compound, case, functional, remark, vertical ionization energy [eV], vertical electron affinity [eV], adiabatic electron affinity [eV], anion vertical detachment energy [eV]
gaseous SnCl3(OSiH3), name: trichloro(siloxo)tin, r²SCAN-D4//ωB97X-D3(BJ), not checked against measurements, 10.63, 1.18, 2.56, 3.74